Simulation summary

According to r2SCAN, Sc2ZrZn6 (P6/mmm) has a CIELAB lightness of 74, a colour parameter a* of 4, a CIE 1976 b* coordinate of 6 and a C* value in CIELAB color space of 7. At the r2SCAN level, Au6CuSb (P4/mmm, tetragonal) shows a CIELAB lightness of 85, a colour parameter a* of 2, a CIE 1976 b* coordinate of 7 and a C* value in CIELAB color space of 7. At the r2SCAN level, Y3RhIr2ZnIn2 (Amm2) shows a CIELAB lightness of 77, a colour parameter a* of 2, a CIE 1976 b* coordinate of 0.00 and a C* value in CIELAB color space of 2. According to r2SCAN, Sn6AgBa2 (P-3m1, trigonal) has a CIELAB lightness of 83, a colour parameter a* of -1, a CIE 1976 b* coordinate of 1 and a C* value in CIELAB color space of 1. According to r2SCAN, Cu4La3Si4 (Immm, orthorhombic) has a CIELAB lightness of 73, a colour parameter a* of -1, a CIE 1976 b* coordinate of 2 and a C* value in CIELAB color space of 2. According to r2SCAN, LaMg7Al5 (Imm2) has a CIELAB lightness of 90, a colour parameter a* of 0.00, a CIE 1976 b* coordinate of 1 and a C* value in CIELAB color space of 1. At the r2SCAN level, Sn2Pd3Ca2 (C2/m, monoclinic) shows a CIELAB lightness of 77, a colour parameter a* of 3, a CIE 1976 b* coordinate of 2 and a C* value in CIELAB color space of 4. According to r2SCAN, PdIr3Ba2Sb4 (P-4m2, tetragonal) has a CIELAB lightness of 70, a colour parameter a* of 1, a CIE 1976 b* coordinate of 6 and a C* value in CIELAB color space of 6.